{"formula": "bare Ru(0001)", "case": "ordered monolayer of the carboxylic acid C3H6O2 (R-COOH → RCOO* + ½ H2, R = ethyl), 3.97 molecules per nm², 1 per cell", "xc": "rev-vdW-DF2", "mean molecule–substrate bond count [per molecule]": 2, "average O–Ru bond length (molecule–surface) [Å]": 2.10}
{"formula": "bare Cu(111)", "case": "ordered monolayer of the phosphonic acid C6H7O3P (R-PO(OH)2 → RPO3H* + ½ H2, R = phenyl), 3.64 molecules per nm², 1 per cell", "xc": "rev-vdW-DF2", "mean molecule–substrate bond count [per molecule]": 3, "average O–Cu bond length (molecule–surface) [Å]": 2.15}